Within r2SCAN, BaCa4Co2N4 (No. 130) (at 600 K) is found to have a cubic forces at classical thermal displacements percent of harmonic of 28, a four phonon percent of heat carrying phonons scattering of 9 and a tunnelling percent of conductivity of 22. Mg2C3 (No. 58) (at 300 K) was studied in r2SCAN, where its cubic forces at classical thermal displacements percent of harmonic equals 15, its four phonon percent of heat carrying phonons scattering equals 6 and its tunnelling percent of conductivity equals 1. Be2GeSiP4 (No. 82) (at 600 K) was studied in r2SCAN, where its cubic forces at classical thermal displacements percent of harmonic equals 20, its four phonon percent of heat carrying phonons scattering equals 10 and its tunnelling percent of conductivity equals 0.00. Tm(SeO3)F (P21/c) (at 300 K) was studied in r2SCAN, where its cubic forces at classical thermal displacements percent of harmonic equals 15, its four phonon percent of heat carrying phonons scattering equals 6 and its tunnelling percent of conductivity equals 11. MgP2 (No. 33) (at 600 K) was studied in r2SCAN, where its cubic forces at classical thermal displacements percent of harmonic equals 25, its four phonon percent of heat carrying phonons scattering equals 14 and its tunnelling percent of conductivity equals 3. Within r²SCAN+rVV10, LiBaBi (No. 194) (at 600 K) is found to have a cubic forces at classical thermal displacements percent of harmonic of 26, a four phonon percent of heat carrying phonons scattering of 34 and a tunnelling percent of conductivity of 4. Within r²SCAN+rVV10, HgZnSe2 (No. 31) (at 300 K) is found to have a cubic forces at classical thermal displacements percent of harmonic of 24, a four phonon percent of heat carrying phonons scattering of 36 and a tunnelling percent of conductivity of 11. Within r2SCAN, SrCaSn2O6 (No. 31) (at 600 K) is found to have a cubic forces at classical thermal displacements percent of harmonic of 21, a four phonon percent of heat carrying phonons scattering of 18 and a tunnelling percent of conductivity of 29. PKU-5 (Al4B6O15) (at 600 K) was studied in r2SCAN, where its cubic forces at classical thermal displacements percent of harmonic equals 16, its four phonon percent of heat carrying phonons scattering equals 11 and its tunnelling percent of conductivity equals 14. Within r2SCAN, half-Heusler ScNiSb (at 300 K) is found to have a cubic forces at classical thermal displacements percent of harmonic of 14, a four phonon percent of heat carrying phonons scattering of 4 and a tunnelling percent of conductivity of 0.00. Zn2FeSbO6 (No. 146) (at 600 K) was studied in r²SCAN+U, where its cubic forces at classical thermal displacements percent of harmonic equals 21, its four phonon percent of heat carrying phonons scattering equals 22 and its tunnelling percent of conductivity equals 24. Within r2SCAN, Hf3GeO8 (No. 215) (at 300 K) is found to have a cubic forces at classical thermal displacements percent of harmonic of 11, a four phonon percent of heat carrying phonons scattering of 5 and a tunnelling percent of conductivity of 6. Within r2SCAN, SrMgO2 (Pnma) (at 300 K) is found to have a cubic forces at classical thermal displacements percent of harmonic of 16, a four phonon percent of heat carrying phonons scattering of 5 and a tunnelling percent of conductivity of 6. Within r²SCAN+U, FeTaO4 (No. 60) (at 300 K) is found to have a cubic forces at classical thermal displacements percent of harmonic of 14, a four phonon percent of heat carrying phonons scattering of 4 and a tunnelling percent of conductivity of 9. Within r2SCAN, Eu2BrClF2 (P4mm) (at 300 K) is found to have a cubic forces at classical thermal displacements percent of harmonic of 19, a four phonon percent of heat carrying phonons scattering of 10 and a tunnelling percent of conductivity of 5. columbite-type NiV2O6 (No. 60) (at 600 K) was studied in r²SCAN+U, where its cubic forces at classical thermal displacements percent of harmonic equals 20, its four phonon percent of heat carrying phonons scattering equals 9 and its tunnelling percent of conductivity equals 31. rhombohedral LaWN3 (at 300 K) was studied in r2SCAN, where its cubic forces at classical thermal displacements percent of harmonic equals 13, its four phonon percent of heat carrying phonons scattering equals 6 and its tunnelling percent of conductivity equals 7. σ-Ni2P2O7 (P21/c) (at 600 K) was studied in r²SCAN+U, where its cubic forces at classical thermal displacements percent of harmonic equals 18, its four phonon percent of heat carrying phonons scattering equals 23 and its tunnelling percent of conductivity equals 33. YbBi2O4I (No. 123) (at 600 K) was studied in r2SCAN, where its cubic forces at classical thermal displacements percent of harmonic equals 22, its four phonon percent of heat carrying phonons scattering equals 17 and its tunnelling percent of conductivity equals 11. Within r2SCAN, Sr4HfO6 (No. 167) (at 600 K) is found to have a cubic forces at classical thermal displacements percent of harmonic of 22, a four phonon percent of heat carrying phonons scattering of 16 and a tunnelling percent of conductivity of 34. Mg3ZnO4 (No. 123) (at 600 K) was studied in r2SCAN, where its cubic forces at classical thermal displacements percent of harmonic equals 19, its four phonon percent of heat carrying phonons scattering equals 15 and its tunnelling percent of conductivity equals 8. half-Heusler HfCoSb (at 600 K) was studied in r2SCAN, where its cubic forces at classical thermal displacements percent of harmonic equals 16, its four phonon percent of heat carrying phonons scattering equals 6 and its tunnelling percent of conductivity equals 1. Sr2YbSbO6 (No. 14) (at 300 K) was studied in r2SCAN, where its cubic forces at classical thermal displacements percent of harmonic equals 14, its four phonon percent of heat carrying phonons scattering equals 9 and its tunnelling percent of conductivity equals 11. Within r²SCAN+rVV10, SiAsS (No. 2) (at 600 K) is found to have a cubic forces at classical thermal displacements percent of harmonic of 21, a four phonon percent of heat carrying phonons scattering of 19 and a tunnelling percent of conductivity of 2. HfVO4 (P2/c) (at 300 K) was studied in r²SCAN+U, where its cubic forces at classical thermal displacements percent of harmonic equals 12, its four phonon percent of heat carrying phonons scattering equals 4 and its tunnelling percent of conductivity equals 5. Within r2SCAN, Y3SbO7 (No. 2) (at 600 K) is found to have a cubic forces at classical thermal displacements percent of harmonic of 19, a four phonon percent of heat carrying phonons scattering of 17 and a tunnelling percent of conductivity of 31. Within r2SCAN, Ta2Pt3S8 (No. 55) (at 300 K) is found to have a cubic forces at classical thermal displacements percent of harmonic of 15, a four phonon percent of heat carrying phonons scattering of 5 and a tunnelling percent of conductivity of 1. Within r²SCAN+U, CoTa2O6 (P42/mnm) (at 600 K) is found to have a cubic forces at classical thermal displacements percent of harmonic of 20, a four phonon percent of heat carrying phonons scattering of 21 and a tunnelling percent of conductivity of 26. SnS (No. 19) (at 300 K) was studied in r²SCAN+rVV10, where its cubic forces at classical thermal displacements percent of harmonic equals 22, its four phonon percent of heat carrying phonons scattering equals 7 and its tunnelling percent of conductivity equals 11. Within r²SCAN+rVV10, Na8HfSb4 (No. 227) (at 300 K) is found to have a cubic forces at classical thermal displacements percent of harmonic of 23, a four phonon percent of heat carrying phonons scattering of 8 and a tunnelling percent of conductivity of 18. Within r2SCAN, La2Zr2O7 (No. 12) (at 600 K) is found to have a cubic forces at classical thermal displacements percent of harmonic of 22, a four phonon percent of heat carrying phonons scattering of 16 and a tunnelling percent of conductivity of 18. MnPtTeO6 (No. 163) (at 300 K) was studied in r²SCAN+U, where its cubic forces at classical thermal displacements percent of harmonic equals 12, its four phonon percent of heat carrying phonons scattering equals 5 and its tunnelling percent of conductivity equals 2.